Calculated properties

Q: What does TPSS give for Ta5Ag3 (space group C2/m) (-0.8% biaxial strain in the (010) plane)?
A: The electronic density of states near the Fermi level (within about 0.2 eV) is 0.855 states/eV per atom.

Q: What does LDA give for BaAu3Ni2 (space group P6/mmm)?
A: The electronic density of states near the Fermi level (within about 0.2 eV) is 0.608 states/eV per atom.

Q: What does HSE06 give for trigonal Co2Ag2In3Sb3 (space group P3m1) (at 4 GPa)?
A: The electronic density of states near the Fermi level (within about 0.2 eV) is 0.346 states/eV per atom.

Task: estimate the GGA-PBEsol result for trigonal LuGeTeO6 (space group P312) (remark: doubtful: the average over energy may be far from the value at the Fermi level itself, and can even change the other way).
Answer: electronic density of states near the Fermi level (within about 0.2 eV) 0.456 states/eV per atom

Q: What does r²SCAN give for monoclinic Sn2Ni3Pd4 (space group C2/m)?
A: The electronic density of states near the Fermi level (within about 0.2 eV) is 0.733 states/eV per atom.

Task: estimate the GGA-PBEsol result for CoPd5 (space group P-6m2) (+0.8% biaxial strain in the (0001) plane).
Answer: electronic density of states near the Fermi level (within about 0.2 eV) 1.404 states/eV per atom, spin polarisation of the electronic states near the Fermi level -45.89 %, largest atomic spin magnetic moment 2.051 Bohr magnetons, μ_orb of the most magnetic element 0.111 Bohr magnetons, total energy per atom referenced to zero strain 1.766 meV atom⁻¹ and mean in-plane normal stress in the tension-positive convention 2.599 GPa

Q: What does HSE06 give for monoclinic Mn2NiS4 (space group C2/m) (remark: not the ground state)?
A: The electronic density of states near the Fermi level (within about 0.2 eV) is 0.354 states/eV per atom, the spin polarisation of the electronic states near the Fermi level is -14.95 % and the largest atomic spin magnetic moment is 3.331 Bohr magnetons.

Task: estimate the PBEsol+SOC result for SrTaB4 (space group P6/mmm).
Answer: electronic density of states near the Fermi level (within about 0.2 eV) 0.278 states/eV per atom

Q: What does WC give for tetragonal AlIr4Ta3 (space group P4/mmm)?
A: The electronic density of states near the Fermi level (within about 0.2 eV) is 0.605 states/eV per atom.

Q: What does r²SCAN+SOC give for tetragonal SnAlMo4 (space group I422)?
A: The electronic density of states near the Fermi level (within about 0.2 eV) is 0.840 states/eV per atom.

Q: What does r²SCAN give for Ta5C3P2 (space group R-3m) (+3% uniaxial strain along [0001], other dimensions held)?
A: The electronic density of states near the Fermi level (within about 0.2 eV) is 0.261 states/eV per atom, the total energy per atom referenced to zero strain is 16.03 meV atom⁻¹ and the uniaxial stress (tension positive) is 12.98 GPa.

Q: What does r²SCAN give for rhombohedral TlTiBr6 (space group R-3) (on the lattice of TiInBr6)?
A: The electronic density of states near the Fermi level (within about 0.2 eV) is 0.396 states/eV per atom.